Simulation summary

PBE+D2 run on indium(II) sulfide, two-dimensional structure, -0.8% in-plane uniaxial strain perpendicular to the shortest lattice vector finished: electron affinity = 4.6 eV
PBE run on BiBr3, sheet finished: electron affinity = 4.3 eV
PBEsol run on BiSbTe3, two-dimensional structure finished: electron affinity = 4.3 eV
RPBE run on HfSeTe, sheet, +2.4% biaxial strain in its plane finished: electron affinity = 4.5 eV
PBE run on silicon(IV) fluoride, two-dimensional structure finished: electron affinity = 4.1 eV
HSE06 run on Sn2S3Se, sheet (remark: doubtful: the cells may differ in a second way, such as a distortion that only some of them made, so their differences needn't come from the stated change) finished: electron affinity = 5.2 eV
HSE06 run on platinum(IV) selenide, two-dimensional structure finished: electron affinity = 4.2 eV
HSE06 run on CdZn3O4, sheet (remark: doubtful) finished: electron affinity = 3.8 eV
LDA run on SnCdSe2, two-dimensional structure, constrained to the SnHgSe2 lattice (remark: doubtful) finished: electron affinity = 4.1 eV
PW91 run on YTeI, two-dimensional structure, constrained to the BiTeI lattice (remark: doubtful) finished: electron affinity = 4.2 eV
PBE0@PBE run on Al2SeS, sheet (remark: doubtful) finished: electron affinity = 3.5 eV
MS2 run on BiSb5Te9, sheet finished: electron affinity = 4.5 eV